Computed values

| Compound | Space group | Case | Method | Result |
|---|---|---|---|---|
| Cs2Pb2AsP | R3m | 1 + 1 superlattice | TASK | average electron effective mass 0.28 m₀ |
| cubic perovskite CaNbO₃ | - | - | MACE-MPA-0 (machine-learned potential) | Hill-averaged Poisson ratio 0.346; longitudinal sound velocity v_l (polycrystalline) 7.824 km s⁻¹; aggregate shear-wave velocity V_S 3.801 km s⁻¹; Debye temperature Θ_D from the average sound velocity 538.4 K |
| Ni1 Pd2 Pt1 Si2 | #11 | SL with (m, n) = (2, 2) | N12 | density of electronic states g(E) within roughly 0.4 eV on either side of the Fermi level 0.204 states/eV per atom |
| Co2 Ru1 W1 | #10 | SL with (m, n) = (4, 4) | PBEsol | atomic volume 12.2 A^3/atom |